Computed values

## reaction Ir(EtCp)(cod)(g) + 30 H2O(g) → Ir(s) + 15 CO2(g) + 81/2 H2(g), cod: 1,5-cyclooctadiene
r2SCAN+rVV10//rev-vdW-DF2 results
remark: this method missed its lab check, putting depositions too far uphill
reaction energy from total electronic energies: 17.59 eV
reaction free energy at 200 °C with each gas at 1 bar: -2.40 eV
reaction free energy at 300 °C with each gas at 1 bar: -5.07 eV
reaction free energy at 400 °C with each gas at 1 bar: -7.84 eV

## overall reaction RhF₆(g) + 3 HCHO(g) → Rh(s) + 3 CO(g) + 6 HF(g)
r2SCAN+rVV10//rev-vdW-DF2 results
remark: this method missed its lab check, putting depositions too far uphill
reaction energy from total electronic energies: -5.92 eV
reaction free energy at 200 °C with each gas at 1 bar: -9.42 eV
reaction free energy at 300 °C with each gas at 1 bar: -10.12 eV
reaction free energy at 400 °C with each gas at 1 bar: -10.82 eV

## reaction Cu(hfac)(vtms)(g) + 3 Al(C2H5)3(g) → CuAl2(s) + Al(C2H5)2(hfac)(g) + vtms(g) + 7 C2H4(g) + 7/2 H2(g), hfac: hexafluoroacetylacetonate, vtms: vinyltrimethylsilane, SiC5H12
RPBE//rev-vdW-DF2 results
remark: this method missed its lab check, putting depositions too far uphill
reaction energy from total electronic energies: 3.17 eV
reaction free energy at 200 °C with each gas at 1 bar: -3.02 eV
reaction free energy at 300 °C with each gas at 1 bar: -4.10 eV
reaction free energy at 400 °C with each gas at 1 bar: -5.17 eV

## reaction Ru(MeCp)2(g) + 5/2 (CH3)3CNH2(g) → Ru(s) + 39/4 C2H4(g) + 5/2 HCN(g)
r2SCAN+rVV10//rev-vdW-DF2 results
remark: this method missed its lab check, putting depositions too far uphill
reaction energy from total electronic energies: 12.71 eV
reaction free energy at 200 °C with each gas at 1 bar: 4.81 eV
reaction free energy at 300 °C with each gas at 1 bar: 3.35 eV
reaction free energy at 400 °C with each gas at 1 bar: 1.92 eV

## overall reaction Mo(CH₂CHCHCH₂)₃(g) + 3 CH₃CH(CH₃)OH(g) → Mo(s) + 3 CH₃C(CH₃)O(g) + 6 C₂H₄(g)
r2SCAN+rVV10//rev-vdW-DF2 results
remark: this method missed its lab check, putting depositions too far uphill
reaction energy from total electronic energies: 2.79 eV
reaction free energy at 200 °C with each gas at 1 bar: -2.05 eV
reaction free energy at 300 °C with each gas at 1 bar: -2.95 eV
reaction free energy at 400 °C with each gas at 1 bar: -3.85 eV

## reaction 2 Ir(acac)3(g) + 9 Al(N(CH3)2)3(g) → Ir2Al9(s) + 15 CH3NCH2(g) + 12 C2H4(g) + 12 HCN(g) + 12 CO(g) + 45/2 H2(g) + 6 CH4(g), acac: acetylacetonate
RPBE//rev-vdW-DF2 results
remark: this method missed its lab check, putting depositions too far uphill
reaction energy from total electronic energies: 45.76 eV
reaction free energy at 200 °C with each gas at 1 bar: -12.10 eV
reaction free energy at 300 °C with each gas at 1 bar: -22.29 eV
reaction free energy at 400 °C with each gas at 1 bar: -32.47 eV

## reaction Ta(N(CH3)2)5(g) + 3/2 [AlCl3]2(g) + 2 H2(g) → Al3Ta(s) + 5 CH3NCH2(g) + 9 HCl(g)
optB88-vdW//rev-vdW-DF2 results
remark: this method missed its lab check, putting depositions too far uphill
reaction energy from total electronic energies: 17.72 eV
reaction free energy at 200 °C with each gas at 1 bar: 9.95 eV
reaction free energy at 300 °C with each gas at 1 bar: 8.52 eV
reaction free energy at 400 °C with each gas at 1 bar: 7.09 eV

## the reaction 7 AlH3(N(CH3)3)(g) + TiBr4(g) → Al3Ti(s) + 4 AlH2Br(g) + 7 N(CH3)3(g) + 13/2 H2(g)
r2SCAN+rVV10//rev-vdW-DF2 results
remark: this method missed its lab check, putting depositions too far uphill
reaction energy from total electronic energies: 3.24 eV
reaction free energy at 200 °C with each gas at 1 bar: -3.30 eV
reaction free energy at 300 °C with each gas at 1 bar: -4.53 eV
reaction free energy at 400 °C with each gas at 1 bar: -5.77 eV